First-principles data

* monoclinic Hf2Zr2Co4ZnCd in C2: PBEsol K_0 157 GPa
* rhombohedral Sc2InAlN4 in R-3m: PBEsol K_0 213 GPa
* LaHgHfBi3 in P21/m: PBEsol K_0 60 GPa
* Ga3Al2Bi3Sb2 in C2: PET-OMat-S (machine-learned potential) K_0 40 GPa